Within r2SCAN, an O atom (bonded to 2 In and 2 Zn; 3.66 Å from the defect) at interstitial H (charge +1; as a hydroxyl; nearest metals Zn at 2.4 Å, In at 2.5 Å, Zn at 2.5 Å, In at 2.9 Å and Zn at 3.1 Å) in amorphous In-Zn-O with In:Zn = 2:1 (remark: not checked against measurements; a learned potential made the glass; without the cell's charged background, about 0.2 eV higher per unit of positive charge; with the core hole its sign may differ) is found to have a ΔE_B(O 1s, initial state) with respect to the pristine-film O average of -0.06 eV and an O 1s binding energy shift in the initial-state approximation, relative to the same atom without the defect of 0.03 eV. Within r2SCAN+rVV10, the etch step (*CH2)SiF3 + HF(g) + NH3(g) → *CH3 + NH3(g) + SiF4(g) (HF breaking the last Si-C back bond, with NH3 as the proton's relay) on α-cristobalite SiO2(101) with 4.9 single silanols per nm² (1.63 nm² cell) is found to have a change in supercell dipole along the outward surface normal, from the pre-reaction surface to the post-reaction surface free of gaseous products of 0.12 e Å. A C atom (bonded to 3 F and C; one of 2 alike) of intact adsorbed hexafluoroacetylacetone (enol) on clean anatase TiO₂(101) surface (coverage 0.86 per nm²) was studied in r2SCAN ΔSCF on r2SCAN+rVV10 geometries (remark: its lab check passed, but had no case like this; at best metastable, as a reacted form is lower), where its binding energy E_b of the carbon 1s level with respect to the vacuum level of the surface without adsorbates (calibrated to one measured line) equals 297.57 eV. The boron–nitrogen complex (B_Ga–Nᵢ) in hexagonal GaN (charge +3, Cs symmetry, local vibrational mode: the 4th highest of 13) was studied in r2SCAN, where its change in harmonic vibrational frequency on ¹⁵N labelling of the ¹⁴N atom of the defect equals -1.2 cm-1 and its Δω_harm (¹¹B→¹⁰B at defect B) equals 21.9 cm-1.